First-principles data

Crystal	Symmetry	System	Functional	Remark	Result
Rh (elemental rhodium)	Fm-3m	P bound to a monovacancy, P at a site neighboring 12 Rh	RPBE on rescaled r²SCAN geometries	not checked against measurements; it has a very soft mode at the vacancy, so its vibrations are rough	energy released when the vacancy captures an interstitial P atom (positive if exothermic, with r²SCAN zero-point correction) 2.51 eV
amorphous multicomponent oxide with In, Ga and Zn cations in a mole ratio of 1:1:2	-	O atom (bonded to 1 In, 1 Ga and 2 Zn; 2.19 Å from the defect) at interstitial H (charge +1; as a hydroxyl; nearest metals In at 2.5 Å, In at 2.6 Å, Zn at 2.7 Å, In at 2.8 Å and Zn at 2.8 Å)	LAK on r²SCAN geometries	such values missed their lab check; a learned potential made the glass	¹⁷O QCC (C_Q) 2.21 MHz
HF on alpha-cristobalite SiO2(101) bearing 4.9 surface OCH3 groups per nm²	-	adsorbed as the whole molecule, 0.61 per square nanometre	RPA@PBEsol//r²SCAN+rVV10	not checked against measurements	ΔE_ads (negative means binding) -0.43 eV
Te-doped 3C-SiC (F-43m) with 3.12% of the C sites substituted (1.5×10²¹ cm⁻³)	-	periodic dopants in charge state q = 0, undoped lattice parameters from r2SCAN, w/o SOC	HSE06 on r²SCAN geometries	not checked against measurements	height of the Fermi level above the conduction band bottom in the undoped crystal with the same free-electron density and a uniform neutralising background 1.010 eV
β-Si3N4(10-10) with 4.5 NH2 and 4.5 NH per nm²	-	etch step (*N)3Si(NH2) + HF(g) → (*N)2SiF(NH2) + *NH (HF breaking the Si-N back bond, with a neighbouring group of the surface as the proton's relay), 1.32 nm² cell	HSE06-D3(BJ)//r²SCAN+rVV10	not checked against measurements	adsorption energy ΔE_ads of the unreacted species (more negative = more strongly bound) -0.85 eV; E(product) − E(separated reactants) -0.28 eV; energy of reaction from isolated reactants to product at the most favorable site sampled -0.63 eV
V_O with NH added, near the amorphous SiO2/amorphous InGaZnO4 interface	-	in the amorphous InGaZnO4, 6.4 Å away from interface 1	hybrid DFT (HSE06)	one site in one model; the glass itself may hold the carrier; the passivant doesn't stay bonded at the defect; includes a wider rearrangement of the stack; an unsure charge correction; this method missed its lab check	+3/0 trap level above the valence band edge of amorphous InGaZnO4 1.85 eV
low-density non-crystalline InGaZnO4 (mass density 5.24 g/cm³)	-	O atom (neighbours Ga at 1.80 Å (which has 3 O), Zn at 1.94 Å (4 O), Zn at 1.95 Å (4 O); 2.91 Å from the defect) at an O vacancy holding one H (charge +1; as H on metal; the missing O was bonded to 2 Ga and 1 Zn; nearest metals Ga at 1.7 Å, Ga at 1.8 Å, Zn at 3.4 Å, Ga at 3.9 Å and In at 3.9 Å)	LAK ΔSCF on r²SCAN geometries	not checked against measurements; a learned potential made the glass; without the cell's charged background, about 0.2 eV higher per unit of positive charge	O 1s core-level binding energy shift relative to the O average in the defect-free film -0.35 eV
dissociation of adsorbed CH3CHC(O)CHCHCHCH into adsorbed CH3CHC(O)CHCHCHC and H on Ir(111)	-	-	optB88-vdW//rev-vdW-DF2	not checked against measurements	reaction energy at infinite separation of the adsorbed species 0.05 eV
wurtzite AlN with Sc on 8.33% of the cation sites	-	(0001) film at +2% biaxial strain, one quasi-random Al44Sc4N48 cell, single domain	DFT (PBEsol)	not checked against measurements	piezoelectric tensor component e33 2.35 C/m²; piezoelectric tensor component e31 -0.59 C/m²; piezoelectric tensor component e15 -0.19 C/m²; e31,f -1.67 C/m²
Si substituting for Al at the coincidence interface of Al-terminated θ-CuAl2(001) with O-terminated α-quartz SiO2(0001)	-	substituting on the most open Al site, one solute atom per 1.08 nm², matched at 3:5 surface cells, rotated by 15°, SiO2 strained by 3.5% and -0.4%	DFT (r2SCAN)	not checked against measurements; an idealized interface, with no sites tried inside the SiO2; the partner has distorted	bulk-to-segregation-site energy difference for the solute, substitutional in bulk CuAl2 as reference (negative = exothermic segregation) 0.00 eV
surface reaction SiH4_ads → SiH3_ads + H_ads on Mo(110) with 10.7 × 10¹⁴ cm⁻² of preadsorbed F	-	1.12 nm² surface supercell	harmonic transition-state theory on r²SCAN+rVV10//rev-vdW-DF2	the same calculation in rev-vdW-DF2 missed its lab check on clean surfaces' barriers; the layer has a lower arrangement that the search missed; the layer rearranges into a higher form than its reference, and a lower one may exist	log10 of the reactive uptake coefficient at 300 °C, excluding site blocking by the layer 0.0
gas-phase dissociative electron attachment e⁻ + GeCl4(PMe3) → GeCl3(PMe3)⁻ (as loosely held pieces) + Cl	-	-	B2GP-PLYP-D3(BJ)//ωB97X-D3(BJ)	not checked against measurements	thermochemical threshold at 0 K 0.11 eV
BCl3 on Si(111) terminated by one H atom per surface Si atom	-	adsorbed as the whole molecule, 0.87 per square nanometre	ωB97M-V//r²SCAN+rVV10	not checked against measurements	ΔE_ads (negative means binding) -0.31 eV
Ti2AlC	P63/mmc	bound B–vacancy pair, with the vacancy on the Ti site,, B adjacent to 3 C, counting the cost of creating the vacancy, α-rhombohedral boron as B source, pure Ti as sink for the removed atom	r²SCAN+rVV10 on rescaled r²SCAN geometries	not checked against measurements	energy of solution ΔE_sol (ZPE not included) 4.05 eV
HCOOH/α-Al2O3(0001) adsorption system, bare surface	-	coverage 0.73 per nm², reacted: split into CHO2 (on Al) and H (on O), 1 O-H bond opened	rev-vdW-DF2//r²SCAN+rVV10	other products may be lower	ΔE_ads, reactive, from the gas phase (exothermic < 0) -2.20 eV
rearranged bare monoclinic HfO2(001) after replacement of 5.7 O/nm² with 2 Cl each	-	surface unit cell of 1.05 nm²	rev-vdW-DF2//r²SCAN+rVV10	a rebuilt layer, which a real surface needn't reach	E_vac(modified) − E_vac(unmodified), each relative to the potential deep in the slab 0.36 eV
HfZrO4 (hafnium zirconate)	Cmmm	point defect Au_Zr	DD-RSH-CAM	-	closest gold–oxygen distance, charge state -3 2.00 Å; distance of the Au atom from the lattice site, charge -3 1.09 Å
Si–Cl cleavage reaction of SiCl3-Cl with OH⁻ in water	-	3 extra explicit H2O, [etchant] = 1 M, associative pathway	LC-ωPBE-D3(BJ)/SMD//B3LYP-D4	this method missed its lab check; the change with temperature is unreliable	per-bond log10 TST rate (rate in s⁻¹) for 1 M etchant at T = 80 °C 3.1
gas-phase dissociative electron attachment e⁻ + Zn(allyl)Me → ZnMe⁻ + allyl	-	-	B2GP-PLYP-D3(BJ)//ωB97X-D3(BJ)	not checked against measurements	thermochemical threshold at 0 K 1.67 eV
interstitial N inside the layer in free-standing monolayer ZrNCl (β)	-	-	hybrid DFT (HSE06)	a further charge may be stable	maximum stable defect charge q_max 1 e; lowest stable charge state -1 e
a-Zr2Al2O7	-	one He atom, at one cell's bottleneck, in a ring of 2 Al, 2 Zr and 4 O atoms, centred 1.59 Å from the nearest atom of the undisturbed glass, closest contact He to Al 1.74 Å, at the transition state	r²SCAN+rVV10	a learned potential made the glass; bonds of the glass change	Bader effective charge of helium -0.06 e; Δr_max of the host atoms 0.55 Å; glass strain energy 0.82 eV
HfCl3 + SiH3Cl abstraction channel of the gas-phase HfCl4 + SiH3 reaction	-	-	transition-state theory with Eckart tunneling on PBE0-D3(BJ)//ωB97X-D3(BJ)	not checked against measurements; strong spin-orbit coupling is left out	common logarithm of the high-pressure limiting rate coefficient in cm³ molecule⁻¹ s⁻¹ at 100 °C -17.6; common logarithm of the high-pressure limiting rate coefficient in cm³ molecule⁻¹ s⁻¹ at 200 °C -16.6; common logarithm of the high-pressure limiting rate coefficient in cm³ molecule⁻¹ s⁻¹ at 300 °C -16.0; common logarithm of the high-pressure limiting rate coefficient in cm³ molecule⁻¹ s⁻¹ at 400 °C -15.5
gaseous InCl2(OMe)	-	name: dichloro(methoxo)indium	binary-encounter-Bethe (BEB) theory on Hartree-Fock orbitals with an ωB97M-V threshold	not checked against measurements	electron-impact ionization rate constant (Maxwellian EEDF, T_e = 2 eV) 2.4e-16 m³/s; electron-impact ionization rate constant (Maxwellian EEDF, T_e = 3 eV) 2.3e-15 m³/s; electron-impact ionization rate constant (Maxwellian EEDF, T_e = 5 eV) 1.6e-14 m³/s; electron-impact ionization rate constant (Maxwellian EEDF, T_e = 10 eV) 9.1e-14 m³/s
a 2-atom Ti cluster on Ru(0001), with a quarter layer of O in hcp hollows (2×2)	-	lowest form found, including any reaction with the surface	r²SCAN+rVV10	this method missed its lab check; it reacts with the surface, and a lower structure may well be missing; the slab's magnetism may be an artefact	energy gain per atom on clustering of isolated adatoms (positive if clustering is favorable) 1.04 eV; energy per atom relative to the bulk metal -2.46 eV; per-atom atomization energy of the supported cluster, to free atoms and the bare surface 7.33 eV
aqueous conversion of H3PO4 and Ga(OH)2(NH2)(H2O) into NH3 and P(O)(OH)2(OGa(OH)2(H2O))	-	un-ionized molecules at 1 M in pure water, without explicit solvation	DLPNO-CCSD(T)/CBS//B3LYP-D4 plus ωB97M-V/SMD solvation	checked against only a few measurements	reaction free energy at 25 °C 6.1 kJ mol⁻¹
the reaction SiBr3N(CH3)2* → N(CH3)2* + SiBr3* on Si-terminated C49-TiSi2(021) (axes a < c < b)	-	-	harmonic transition-state theory on RPBE//rev-vdW-DF2	only an estimate, as no saddle converged; the reactant is unbound in this method, so this means little	log₁₀ of the forward rate constant k_f (s⁻¹) at 200 °C -3.5; log₁₀ of the forward rate constant k_f (s⁻¹) at 300 °C -0.6; log₁₀ of the forward rate constant k_f (s⁻¹) at 400 °C 1.4
gaseous LaCl2(NHMe)⁺	-	doublet, cation of: dichloro(methylamido)lanthanum	ωB97X-D3(BJ)	-	net Hirshfeld charge on the La atom 1.15 e; partial charge per Cl atom (Hirshfeld) -0.24 e; Hirshfeld charge on the methylamido ligand 0.32 e; Hirshfeld N_α − N_β for the La atom 0.03; per-atom Cl Hirshfeld spin population 0.00; Hirshfeld spin population on the methylamido ligand 0.96
bare (110) face of NiAl	-	C atom (bonded to 3 H and Al, and to Al of the surface) of intact adsorbed AlMe3, at a coverage of 1.08/nm²	PBEsol ΔSCF on r²SCAN+rVV10 geometries	its lab check passed, but had no case like this	C 1s core-level binding energy relative to E_F (calibrated against one experimental peak) 283.49 eV
O⁺ + Pt + 2e⁻ channel in the electron ionization of gas-phase PtO	-	-	CCSD(T)//ωB97X-D3(BJ)	not checked against measurements; some of this molecule's thresholds have a large triples correction; includes a large, rough spin-orbit shift; a ground state's spin is unsure	thermochemical threshold at 0 K 17.54 eV
gaseous Rh(OMe)2	-	name: dimethoxorhodium	ωB97M-V without VV10//ωB97X-D3(BJ)	-	μ 0.00 D
a 4-layer stack of H-MoTe2 in AbA CaC AcA CaC stacking	-	sites lettered from the bottom, anions in capitals	r²SCAN+rVV10	-	in-plane lattice constant held at the single-layer value 3.536 Å
H/Si0.5Ge0.5(100)-(2×1) (one H per dimer atom) + 6.5 O(ads) per nm²	-	surface unit cell of 1.23 nm²	r²SCAN+rVV10	a rebuilt layer, which a real surface needn't reach; from a provisional projection; one random arrangement of the alloy	mean ICOHP of the intact back bonds to Ge, Si before the modification (surface Ge bonded to 1 O of the added atoms) -5.27 eV; mean ICOHP of the intact back bonds to Ge, Si after the modification (surface Ge bonded to 1 O of the added atoms) -5.58 eV